DFT results

transition-state theory on optB88-vdW//r2SCAN+rVV10 gives (1-ethyl-1,4-cyclohexadiene)(ethylbenzene)ruthenium adsorbed on a full inhibitor layer of butylphosphonic acid (bound by BuPO3H2 + OH* → PC4H10O3* + H2O; 0.7 per nm²) on methyl-terminated amorphous SiO₂ with residual OH (2.8 Si-CH₃ and 1.4 OH per nm²), a model of SiOCH (lateral cell area: 1.45 nm²) (remark: not checked against measurements; one patch of a glass that a learned potential made; the slab may have a lower form; with estimated vibrations) a molecular desorption activation energy from the local Arrhenius slope at 250 °C of 1.10 eV, a lg(k_des/s⁻¹), molecular desorption, T = 150 °C of 6.0, a lg(k_des/s⁻¹), molecular desorption, T = 250 °C of 8.5 and a lg(k_des/s⁻¹), molecular desorption, T = 350 °C of 10.2. transition-state theory on r2SCAN+rVV10 predicts that MoCl5 adsorbed on a full inhibitor layer of hexafluoroacetylacetone (enol) (bound by Hhfac + NH2* → C5HO2F6* + NH3; 1.7 per nm²) on amorphous Si3N4 with 4.3 NH2 and 4.3 NH per nm² (1.16 nm² cell) (remark: not checked against measurements; one patch of a glass that a learned potential made; the slab has a lower form; with estimated vibrations) has a molecular desorption activation energy from the local Arrhenius slope at 400 °C of 0.51 eV, a lg(A/s⁻¹) for desorption of the undissociated molecule, T = 400 °C of 16.5, a lg(k_des/s⁻¹), molecular desorption, T = 250 °C of 11.6 and a lg(k_des/s⁻¹), molecular desorption, T = 400 °C of 12.7.